- MoP [P-6m2, no. 187], free-standing (0001) slab, 1.11 nm thick,, 7-atomic-layer slab, Mo termination on both surfaces, ordered O overlayer adsorbed on the upper one at a coverage of 5.5 atoms/nm², 300 K, current ∥ [11-20]: PBEsol on rescaled r2SCAN geometries (remark: not checked against measurements) ballistic conductance per width (Fermi level shifted by -0.2 eV) 9.26 G₀/nm, ballistic conductance per width (Fermi level shifted by -0.1 eV) 8.65 G₀/nm, ballistic conductance per width (Fermi level shifted by +0.1 eV) 6.62 G₀/nm, ballistic conductance per width (Fermi level shifted by +0.2 eV) 6.02 G₀/nm
- Au [Fm-3m, no. 225], free-standing (100) slab, 0.62 nm thick,, 3 ML, T = 300 K, I ∥ [001]: RPBE on rescaled r2SCAN geometries (remark: not checked against measurements) ballistic conductance per width 7.51 G₀/nm, ballistic conductance per cross-sectional area 0.924 ×10¹⁵ S/m², ratio to the bulk's ballistic conductance per area 1.10, ratio to the bulk's conductivity (at the same constant relaxation time) 1.08
- Ru [P6_3/mmc, no. 194], free-standing (11-20) slab, 0.68 nm thick,, 5 ML, T = 300 K, I ∥ [1-100]: PBEsol + non-self-consistent spin-orbit coupling on rescaled r2SCAN geometries (remark: not checked against measurements; functionals differ widely on its moments) ballistic conductance per width 6.68 G₀/nm, ballistic conductance per cross-sectional area 0.768 ×10¹⁵ S/m², ratio to the bulk's ballistic conductance per area 0.545, ratio to the bulk's conductivity (at the same constant relaxation time) 0.193
- NiSi2 [Fm-3m], free-standing 0.62 nm thick (111) film, 6 atomic layers, both faces Si-terminated and cut 0.78 Å above the next Ni layer, 300 K, current along [10-1]: DFT (r2SCAN) (remark: not checked against measurements; a slightly lower magnetic state may exist) ballistic conductance per width 5.06 G₀/nm, ballistic conductance per cross-sectional area 0.631 ×10¹⁵ S/m², ratio to the bulk's ballistic conductance per area 1.14, ratio to the bulk's conductivity (at the same constant relaxation time) 1.02
- NbAs [I4_1md, no. 109], free-standing (001) slab, 0.59 nm thick,, 4 atomic layers thick, inequivalent surfaces, Nb-terminated top covered by an ordered hydrogen overlayer at 8.3 atoms nm⁻², T = 300 K, current ∥ the less conductive in-plane ⟨100⟩ axis: PBEsol on rescaled r2SCAN geometries (remark: not checked against measurements; functionals differ widely on its moments) ballistic conductance per width (Fermi level shifted by -0.2 eV) 3.31 G₀/nm, ballistic conductance per width (Fermi level shifted by -0.1 eV) 2.77 G₀/nm, ballistic conductance per width (Fermi level shifted by +0.1 eV) 3.30 G₀/nm, ballistic conductance per width (Fermi level shifted by +0.2 eV) 1.97 G₀/nm
- Ir [Fm-3m, no. 225], free-standing (100) slab, 1.16 nm thick,, 6 atomic layers thick, top surface covered by an ordered hydrogen overlayer at 6.7 atoms nm⁻², T = 300 K, current ∥ [011]: PBEsol + non-self-consistent spin-orbit coupling on rescaled r2SCAN geometries (remark: not checked against measurements) ballistic conductance per width (Fermi level shifted by -0.2 eV) 19.0 G₀/nm, ballistic conductance per width (Fermi level shifted by -0.1 eV) 17.9 G₀/nm, ballistic conductance per width (Fermi level shifted by +0.1 eV) 18.5 G₀/nm, ballistic conductance per width (Fermi level shifted by +0.2 eV) 17.9 G₀/nm
- CoSi2 [Fm-3m], free-standing 0.61 nm thick (111) film, 6 atomic layers, both faces Si-terminated and cut 0.77 Å above the next Co layer, with 8.2 Cl atoms/nm² adsorbed in an ordered layer on the top face, 300 K, current along [1-21]: RPBE on rescaled r2SCAN geometries (remark: not checked against measurements) ballistic conductance per width (Fermi level shifted by -0.2 eV) 5.44 G₀/nm, ballistic conductance per width (Fermi level shifted by -0.1 eV) 4.88 G₀/nm, ballistic conductance per width (Fermi level shifted by +0.1 eV) 3.58 G₀/nm, ballistic conductance per width (Fermi level shifted by +0.2 eV) 3.38 G₀/nm
- TiN [Fm-3m, no. 225], free-standing (100) slab, 0.64 nm thick,, 3 atomic layers thick, top surface covered by an ordered hydrogen overlayer at 5.6 atoms nm⁻², T = 300 K, current ∥ [011]: DFT (r2SCAN) (remark: not checked against measurements; the adsorbed layer is unstable against desorbing as molecules) ballistic conductance per width (Fermi level shifted by -0.2 eV) 7.53 G₀/nm, ballistic conductance per width (Fermi level shifted by -0.1 eV) 7.39 G₀/nm, ballistic conductance per width (Fermi level shifted by +0.1 eV) 7.92 G₀/nm, ballistic conductance per width (Fermi level shifted by +0.2 eV) 9.09 G₀/nm
- CoSi [P2_13, no. 198], free-standing (110) slab, 0.62 nm thick,, T = 300 K, J ∥ [001], thickness 12 atomic layers, Si outermost on both faces, cuts 0.58 Å above the Co/Si layer beneath: PBEsol on rescaled r2SCAN geometries (remark: not checked against measurements; functionals differ widely on its moments) ballistic conductance per width (Fermi level shifted by -0.2 eV) 2.16 G₀/nm, ballistic conductance per width (Fermi level shifted by -0.1 eV) 3.41 G₀/nm, ballistic conductance per width (Fermi level shifted by +0.1 eV) 3.32 G₀/nm, ballistic conductance per width (Fermi level shifted by +0.2 eV) 3.40 G₀/nm
- Mo3Si [Pm-3n, no. 223], free-standing (111) slab, 0.46 nm thick,, 7 atomic planes, both outermost planes Si, [1-21] transport at 300 K: RPBE on rescaled r2SCAN geometries (remark: not checked against measurements) ballistic conductance per width (Fermi level shifted by -0.2 eV) 1.23 G₀/nm, ballistic conductance per width (Fermi level shifted by -0.1 eV) 1.85 G₀/nm, ballistic conductance per width (Fermi level shifted by +0.1 eV) 2.58 G₀/nm, ballistic conductance per width (Fermi level shifted by +0.2 eV) 1.84 G₀/nm
- RuAl [Pm-3m, no. 221], free-standing (110) slab, 1.05 nm thick,, 5 atomic layers thick, top surface covered by an ordered chlorine overlayer at 7.9 atoms nm⁻², T = 300 K, current ∥ [1-10]: PBEsol on rescaled r2SCAN geometries (remark: not checked against measurements; functionals differ widely on its moments; the adsorbed atoms are so close that they probably repel and overlap) ballistic conductance per width 10.6 G₀/nm, ballistic conductance per cross-sectional area 0.778 ×10¹⁵ S/m², ratio to the bulk's ballistic conductance per area 0.568, ratio to the bulk's conductivity (at the same constant relaxation time) 0.310, ratio to the clean film's ballistic conductance (along the same crystal direction) 0.844
- W [Im-3m, no. 229], free-standing (100) slab, 0.48 nm thick,, 3 ML, T = 300 K, I ∥ [011]: PBEsol on rescaled r2SCAN geometries (remark: not checked against measurements; functionals differ widely on its moments) ballistic conductance per width 12.4 G₀/nm, ballistic conductance per cross-sectional area 2.02 ×10¹⁵ S/m², ratio to the bulk's ballistic conductance per area 2.23, ratio to the bulk's conductivity (at the same constant relaxation time) 1.30, share of the ballistic conductance in the majority spin channel 51 %